DFT results

RPBE//rev-vdW-DF2 gives the CHCHCHC–NiSi(010) adsorption system (nickel/silicon surface termination, Miller indices in the b < a < c setting) (remark: the same calculation in rev-vdW-DF2 missed its lab check; the surface itself rearranges) a ΔE_form (ref. CH4(g) and H2(g)) of 5.15 eV. DFT-r2SCAN predicts that F_O in amorphous Ga-Zn oxide (Ga:Zn = 1:1) (at an O site with original bond lengths of 1.84 and 1.86 Å (Ga–O) and 1.94 Å (Zn–O), EF at the CBM, relative to ½F2 and ½O2) (remark: a learned potential made the glass; not checked against measurements; one site in one model) has a formation energy at charge +1 of -0.29 eV and a formation energy at charge -1 of 0.89 eV. rev-vdW-DF2 predicts that CCCCC adspecies on the Al termination of RuAl(100) (remark: this method missed its lab check) has a ΔE_form (ref. CH4(g) and H2(g)) of 9.37 eV. DFT-HSE06 predicts that N on O's site in amorphous In-Ga-Zn oxide (In:Ga:Zn = 1:1:4) (at an O site originally bonded to Zn at 1.91 Å, Zn at 1.95 Å, Zn at 1.96 Å, In at 2.18 Å, Fermi level at the conduction band minimum, against ½N2 and ½O2) (remark: a learned potential made the glass; not checked against measurements, and a related check on crystals missed; one site in one model) has a formation energy at charge +1 of 6.02 eV and a formation energy at charge -1 of 4.38 eV. optB88-vdW//rev-vdW-DF2 predicts that H_ad on the Al/Ir-terminated (110) facet of IrAl (remark: the same calculation in rev-vdW-DF2 missed its lab check) has a formation energy with H2(g) as the reference state of -0.57 eV. DD-PBE0 predicts that amorphous InGaZnO4 containing one interstitial O2 molecule (vs. gas-phase O2, Fermi level set to the CB edge, site by a void, relaxed structure for q = 0: triplet O2, zero metal coordination on each O) (remark: a learned potential made the glass; not checked against measurements, and a related check on crystals missed; without dispersion; one site in one model) has a formation energy at charge 0 of 1.13 eV, a formation energy at charge -1 of -0.37 eV and a formation energy at charge -2 of -0.91 eV. RPBE//rev-vdW-DF2 predicts that Ti(N(CH3)2)N adsorbed on N/Ti-terminated TiN(100) (remark: the same calculation in rev-vdW-DF2 missed its lab check) has a formation energy relative to Ti(s), CH4(g), NH3(g) and H2(g) of 2.63 eV. rev-vdW-DF2 gives Al(N(CH3)3)(ads) on NiAl(110) terminated by a mixed Al/Ni layer (remark: this method missed its lab check) a formation energy relative to Al(s), CH4(g), NH3(g) and H2(g) of 1.42 eV. r2SCAN+rVV10//rev-vdW-DF2 predicts that HCO adsorbed on Ir(111) precovered with 13.6 F per nm² (1.03 nm² cell) (remark: the same calculation in rev-vdW-DF2 missed its lab check on clean surfaces) has a formation energy (gas-phase references: CH4, H2O, H2) of 0.72 eV and a change in adsorption energy relative to the clean surface (positive = weaker binding) of -0.46 eV. RPBE//rev-vdW-DF2 predicts that Mo(PF2) on the (110) surface of molybdenum (remark: the same calculation in rev-vdW-DF2 missed its lab check; some starts fell apart, so it may be short-lived) has a formation energy relative to Mo(s), HF(g), PH3(g) and H2(g) of -0.84 eV. RPBE//rev-vdW-DF2 predicts that CH2C(C)C(C)CH2O on the (0001) surface of ruthenium (remark: the same calculation in rev-vdW-DF2 missed its lab check) has a formation energy (gas-phase references: CH4, H2O, H2) of 8.51 eV. RPBE//rev-vdW-DF2 predicts that Al(N(CH3)2)2Cp adsorbed on Al-terminated θ-CuAl2(001) (remark: the same calculation in rev-vdW-DF2 missed its lab check) has a formation energy referenced to the free CpAl(N(CH3)2)2 molecule of -0.99 eV and a formation energy relative to Al(s), CH4(g), NH3(g) and H2(g) of 9.97 eV.